First-principles data

| crystal | space group | method | result |
|---|---|---|---|
| La2In2Ge | Cmcm | DFT (r2SCAN) | enthalpy of formation -0.75 eV/atom |
| orthorhombic ThBrF₃ | Pnma | hybrid DFT (HSE06) | computed min. direct gap 5.10 eV; computed SOC-corrected band gap 5.08 eV; computed direct band gap with SOC 5.08 eV |